Compound	Symmetry	System	Method	Remark	Maximum traction under rigid separation (estimated at the r2SCAN peak-traction opening) [GPa]
VC	Fm-3m, #225	cleavage on the (110) plane, cut between atomic planes 1.47 Å apart, with V and C outermost on both sides	PBEsol on rescaled r2SCAN geometries	not checked against measurements; may be of another magnetic state	55.7